At the DFT-PBEsol level, BaMgAu (space group P4/nmm, tetragonal) shows an ab-plane ρ × λ of 12.29 10⁻¹⁶ Ω m², an out-of-plane (c-axis) ρλ product of 25.59 10⁻¹⁶ Ω m², a polycrystalline Poisson's ratio ν (Hill average) of 0.318, a polycrystalline P-wave velocity of 2.392 km/s, a S-wave velocity of the polycrystalline material of 1.235 km/s and a Debye temperature (elastic) of 134.3 K.
At the DFT-PBEsol level, rhombohedral RbLi2Bi (space group R-3m, rhombohedral) shows a mass per unit volume of 4.156 g/cm3, an average nearest-neighbour interatomic distance of 2.968 angstrom, a lattice parameter along the a axis of 4.849 angstrom and an avg. NN distance at the Bi site (6 neighbors) of 2.824 angstrom.
According to HISS+SOC, YAgS$_2$ (space group P2/m, monoclinic) has a calculated band gap of 3.5 eV.
According to DFT-HSE06, CsNa2SbS4 (space group I-42m) has a calculated band gap of 3.6 eV.